Simulation summary

MgSc3Pd2 [P4/mmm], (110)-oriented surface, 4.7 Å film by HSE06 → calculated energy gap 0.00 eV
SrMg9Y2 [R-3m], neutral antisite magnesium on the yttrium sublattice (Mg_Y), 48-atom cell by PBEsol → average DOS within approximately ±0.4 eV of the Fermi level 0.784 states/eV per atom
La6RhCo2 [P-31m], substitutional zirconium impurity at the lanthanum site (Zr_La), 1 in 18 by r²SCAN+rVV10+SOC → average DOS within approximately ±0.4 eV of the Fermi level 0.929 states/eV per atom
MgCu2GeSe4 [I-42m], neutral copper vacancy defect (v_Cu), 32-atom cell, from the pure elements by MACE-MPA-0 (machine-learned potential) → formation energy 0.34 eV